We ran PBE on Mn3Fe3GaSi (R3m) (+1% [0001] uniaxial strain) (remark: doubtful) and found that its D(E) averaged from about 0.2 eV below to about 0.2 eV above EF is 0.574 states/eV per atom, its spin polarisation of the electronic states near the Fermi level is 70.43 %, its largest local magnetic moment (spin contribution) is 2.493 Bohr magnetons, its E_strain is 1.122 meV per atom and its longitudinal stress in uniaxial tension (+) or compression (−) is 3.230 GPa.
When PtFe (Pm-3m) (on the lattice of CoFe) is calculated with RPBE+SOC, the D(E) averaged from about 0.2 eV below to about 0.2 eV above EF is 1.288 states/eV per atom, the average vF is 3.246 10⁵ m/s and the largest local magnetic moment (spin contribution) is 2.479 Bohr magnetons. Experimentally, unstrained PtFe (CuAuI type, P4/mmm) has an ordered moment of 2.8 μB (for Fe, 300 K, atomically ordered).